Computed values

Compound, System, Method, Remark, Result
interstitial H near the interface of pseudomorphic Si0.5Ge0.5 on Si(001), "7.4 Å into the Si0.5Ge0.5 from interface 1, bonded to 1 Ge + 1 Si at charge +1, bonded to 1 Si at charge -1", HSE, one site in one model, "integrated spin density in charge state +1 0.00 Bohr magnetons; shortest bond length of the H atom, to Si, charge state +1 1.571 angstrom; partial charge of the hydrogen atom from intrinsic atomic orbitals, charge state +1 -0.10 e"
defect complex of an oxygen vacancy and an added fluorine atom near the a-SiO2/a-InGaZnO4 heterointerface (model 2), 0.5 Å from interface 2 on the amorphous InGaZnO4 side, HSE, one site in one model, "integrated spin density in charge state +1 0.00 Bohr magnetons; shortest bond length of the F atom, to Si, charge state +1 1.612 angstrom; partial charge of the fluorine atom from intrinsic atomic orbitals, charge state +1 -0.50 e"
extra H atom at an interstitial site near the amorphous Al2O3/amorphous InGa3Zn2O8 interface, "d = 4.1 Å from interface 2 into a-Al2O3, bonding: 1 O (q = +1), 2 Al (q = -1)", HSE, one site in one model; its depth differs with its charge, "integrated spin density in charge state -1 0.00 Bohr magnetons; shortest bond length of the H atom, to Al, charge state -1 1.716 angstrom; partial charge of the hydrogen atom from intrinsic atomic orbitals, charge state -1 -0.28 e"
interstitial-type H defect near the interface of a monoclinic ZrO2(001) layer on non-crystalline SiO2, "d = 0.9 Å from interface 1 into a-SiO2, bonding: 1 O (q = +1), 1 Si (q = -1)", HSE, "one site in one model; the H stays a proton, with its electrons on the stack's own atoms", "integrated spin density in charge state 0 1 Bohr magnetons; shortest bond length of the H atom, to O, charge state 0 0.968 angstrom; partial charge of the hydrogen atom from intrinsic atomic orbitals, charge state 0 0.43 e; Hirshfeld spin moment of the Zr atom carrying the most spin, charge state 0 0.47 Bohr magnetons"
Fe on W's site beside an adatom of H in free-standing monolayer 2H-WS2, -, HSE, "may be a broken-symmetry spin state; such sites, shapes and spins missed their lab check", net spin magnetic moment (q = +1) 2 Bohr magnetons
near-interfacial Al-on-In defect (H added) in Al2O3 (amorphous) on In2O3(001) (bixbyite), at a depth of 1.1 Å from interface 1 in bixbyite In2O3, HSE, one site in one model, integrated spin density in charge state +1 0.00 Bohr magnetons
interstitially incorporated H close to where the Al2O3 film meets the 4H-SiC(0001) substrate, "4.8 Å into the 4H-SiC from interface 2, the C face, (000-1), of 4H-SiC against Al2O3, bonded to 1 C + 1 Si at charge +1, bonded to 3 Si at charge -1", HSE, one site in one model, "integrated spin density in charge state 0 1 Bohr magnetons; partial charge of the hydrogen atom from intrinsic atomic orbitals, charge state 0 0.01 e; Hirshfeld spin moment of the H atom carrying the most spin, charge state 0 0.27 Bohr magnetons"
Se_In in free-standing monolayer InSe, -, HSE, "such sites, shapes and spins missed their lab check", net spin magnetic moment (q = +2) 1 Bohr magnetons; net spin magnetic moment (q = +1) 0.0 Bohr magnetons; net spin magnetic moment (q = 0) 1 Bohr magnetons; net spin magnetic moment (q = -1) 0.0 Bohr magnetons; net spin magnetic moment (q = -2) 1 Bohr magnetons
O vacancy with added N near the amorphous Al2O3/amorphous InGaZnO4 interface, 2.4 Å from interface 1 on the amorphous InGaZnO4 side, HSE, one site in one model, "integrated spin density in charge state +1 0.00 Bohr magnetons; shortest bond length of the N atom, to O, charge state +1 1.467 angstrom; partial charge of the nitrogen atom from intrinsic atomic orbitals, charge state +1 -0.66 e"
interstitially incorporated C close to where the SiO2 film meets the 4H-SiC(1-100) substrate, "3.9 Å into the 4H-SiC from interface 1, bonded to 1 C + 2 Si at charge +2, bonded to 1 C + 3 Si at charge -2", HSE, one site in one model, "integrated spin density in charge state +2 0.00 Bohr magnetons; distance from the C atom to its nearest bonded neighbour, C, charge state +2 1.255 angstrom; partial charge of the carbon atom from intrinsic atomic orbitals, charge state +2 -0.30 e"
near-interface Si dangling bond with three Si back-bonds at SiO2/Si(001) in model 3, 0.9 Å from interface 2 on the Si side, HSE, one site in one model, "integrated spin density in charge state -1 0.00 Bohr magnetons; distance from the Si atom to its nearest bonded neighbour, Si, charge state -1 2.379 angstrom; partial charge of the silicon atom from intrinsic atomic orbitals, charge state -1 -0.29 e"
one Kr atom on free-standing graphene with a ten-atom hole (two fused rings) whose 8 rim atoms each carry one H, physisorbed configuration, r2SCAN+rVV10, -, net spin magnetisation 0.00 Bohr magnetons
missing O atom near the interface of amorphous HfO2 with amorphous InGaZnO4, "at a depth of 0.8 Å in amorphous HfO2 from interface 1, with 1 Ga, 2 Hf and 1 Zn nearest neighbors", HSE, one site in one model, "integrated spin density in charge state +1 1 Bohr magnetons; minimum Ga-Zn distance across the vacancy (q = +1) 2.87 angstrom; Hirshfeld spin moment of the Ga atom carrying the most spin, charge state +1 0.42 Bohr magnetons"
an N vacancy near the interface of Si3N4 on Si(001), "0.3 Å into the amorphous Si3N4 from interface 1, at a site bonded to 3 Si", HSE, one site in one model; the defect moves or rebonds away from this site, integrated spin density in charge state -1 0.00 Bohr magnetons; R_min(Si-Si) across the vacancy (charge -1) 2.57 angstrom
missing O atom near the interface of amorphous HfO2 with amorphous In3GaZn2O8, "at a depth of 1.6 Å in amorphous In3GaZn2O8 from interface 2, with 1 Hf, 2 In and 1 Zn nearest neighbors", HSE, one site in one model, integrated spin density in charge state +2 0.00 Bohr magnetons; minimum Zn-In distance across the vacancy (q = +2) 3.34 angstrom
an O vacancy with added 2 H near the interface of amorphous HfO2 on amorphous InGaZn4O7, 0.6 Å into the amorphous InGaZn4O7 from interface 1, HSE, one site in one model, integrated spin density in charge state +2 0.00 Bohr magnetons
interstitial H near the interface of SiO2 on Si0.75Ge0.25(110) strained to Si, "0.1 Å into the Si0.75Ge0.25 from interface 2, bonded to 1 O at charge +1, bonded to 1 Si at charge -1", HSE, one site in one model, "integrated spin density in charge state 0 1 Bohr magnetons; shortest bond length of the H atom, to Si, charge state 0 1.499 angstrom; partial charge of the hydrogen atom from intrinsic atomic orbitals, charge state 0 -0.14 e; Hirshfeld spin moment of the Si atom carrying the most spin, charge state 0 0.34 Bohr magnetons"
interstitial-type H defect near the interface of a monoclinic HfO2(001) layer on non-crystalline SiO2, "in m-HfO2, 5.6 Å from interface 2, coordinated to 1 O for q = +1 and 3 Hf for q = -1", HSE, one site in one model; its depth differs with its charge, "integrated spin density in charge state -1 0.00 Bohr magnetons; shortest bond length of the H atom, to Hf, charge state -1 1.994 angstrom; partial charge of the hydrogen atom from intrinsic atomic orbitals, charge state -1 -0.22 e"
V_O defect in the interface region of Al2O3 on Al0.25Ga0.75N(0001), "N-face (000-1) Al0.25Ga0.75N/a-Al2O3 interface 2, site 3.9 Å into the Al2O3, bonded to 4 Al", HSE, one site in one model, integrated spin density in charge state 0 0.00 Bohr magnetons; R_min(Al-Al) across the vacancy (charge 0) 2.80 angstrom
an N vacancy near the interface of Si3N4 on the polar faces of Al0.25Ga0.75N, "0.8 Å into the Al0.25Ga0.75N from interface 2, the N face, (000-1), of Al0.25Ga0.75N against Si3N4, at a site bonded to 3 Ga + 1 Si", HSE, one site in one model, "integrated spin density in charge state +2 1 Bohr magnetons; R_min(Ga-Ga) across the vacancy (charge +2) 3.49 angstrom; Hirshfeld spin moment of the Ga atom carrying the most spin, charge state +2 0.19 Bohr magnetons"
interstitial H near the interface of Al2O3 on As-terminated In0.5Ga0.5As(001), "9.2 Å into the In0.5Ga0.5As from interface 1, the upper As-terminated (001) face of In0.5Ga0.5As against Al2O3, bonded to 1 As + 1 In at charge +1, bonded to 1 Ga at charge -1", HSE, one site in one model; its depth differs with its charge, "integrated spin density in charge state -1 0.00 Bohr magnetons; shortest bond length of the H atom, to Ga, charge state -1 1.656 angstrom; partial charge of the hydrogen atom from intrinsic atomic orbitals, charge state -1 -0.18 e"
an O vacancy with added NH near the interface of amorphous HfO2 on amorphous In2O3, 0.0 Å into the amorphous HfO2 from interface 1, HSE, one site in one model, integrated spin density in charge state 0 0.00 Bohr magnetons
an O vacancy with added H near the interface of amorphous HfO2 on amorphous InGa3Zn2O8, 0.2 Å into the amorphous HfO2 from interface 1, HSE, one site in one model; the passivant doesn't stay bonded at the defect; its depth differs with its charge, "integrated spin density in charge state +3 0.00 Bohr magnetons; shortest bond length of the H atom, to O, charge state +3 1.004 angstrom; partial charge of the hydrogen atom from intrinsic atomic orbitals, charge state +3 0.35 e"
interstitial vanadium inside the layer in free-standing monolayer 2H-MoS2, -, HSE, "the same atoms are lower as another defect; such sites, shapes and spins missed their lab check", "net spin magnetic moment (q = -1) 0.0 Bohr magnetons; shortest V–Mo bond length, charge state -1 2.05 angstrom; Bader charge on V (q = -1) 1.19 e"
N dangling bond (backed by three Ga) with O in place of the N near the interface of Al2SiO5 on GaN(0001), "interface 2 (Al2SiO5 on N-polar GaN(000-1)), 1.2 Å into the GaN", HSE, one site in one model, "integrated spin density in charge state 0 0.00 Bohr magnetons; shortest bond length of the O atom, to Ga, charge state 0 1.898 angstrom; partial charge of the oxygen atom from intrinsic atomic orbitals, charge state 0 -0.74 e"
missing O atom near the interface of amorphous ZrO2 with amorphous Al2O3, "interface 1, depth 5.7 Å into a-ZrO2, 3 zirconium neighbors", HSE, one site in one model, integrated spin density in charge state 0 0.00 Bohr magnetons; R_min(Zr-Zr) across the vacancy (charge 0) 3.59 angstrom
Sn_S in free-standing monolayer 1T-HfS2, -, HSE, "such sites, shapes and spins missed their lab check", "net spin magnetic moment (q = +2) 0.0 Bohr magnetons; shortest Sn–S bond length, charge state +2 2.70 angstrom; Bader charge on Sn (q = +2) 0.48 e; net spin magnetic moment (q = 0) 2 Bohr magnetons; shortest Sn–Hf bond length, charge state 0 3.14 angstrom; Bader charge on Sn (q = 0) -0.32 e"
intralayer interstitial Se_i in free-standing Janus 2H MoSSe monolayer, -, HSE, "the same atoms are lower as another defect; may be a broken-symmetry spin state; such sites, shapes and spins missed their lab check", net spin magnetic moment (q = -1) 1 Bohr magnetons
Sc adatom on free-standing monolayer 2H-WSe2, -, HSE, "the same atoms are lower as another defect; such sites, shapes and spins missed their lab check", "net spin magnetic moment (q = -1) 0.0 Bohr magnetons; shortest Sc–Se bond length, charge state -1 2.39 angstrom; height of the Sc atom above the outermost atomic plane (q = -1) 1.24 angstrom; Bader charge on Sc (q = -1) 1.43 e"
O vacancy near the interface of HfO2 on SiO2 on Si(001), "in amorphous SiO2, 0.1 Å from interface 1 with the upper Si(001) face, site coordinated by 2 Si", HSE, one site in one model, integrated spin density in charge state -2 0.00 Bohr magnetons; R_min(Si-Si) across the vacancy (charge -2) 3.98 angstrom
missing O atom near the interface of amorphous Al2O3 with amorphous In3GaZn2O8, "at a depth of 0.6 Å in amorphous In3GaZn2O8 from interface 2, with 1 Al, 1 Ga and 1 In nearest neighbors", HSE, one site in one model, integrated spin density in charge state +2 0.00 Bohr magnetons; minimum Ga-In distance across the vacancy (q = +2) 3.52 angstrom
interstitial titanium within the layer of free-standing single-layer 2H-MoTe2, -, HSE, "such sites, shapes and spins missed their lab check", "net spin magnetic moment (q = +1) 1 Bohr magnetons; shortest Ti–Mo bond length, charge state +1 2.49 angstrom; Bader charge on Ti (q = +1) 1.34 e; net spin magnetic moment (q = 0) 0.0 Bohr magnetons; shortest Ti–Mo bond length, charge state 0 2.46 angstrom; Bader charge on Ti (q = 0) 1.36 e"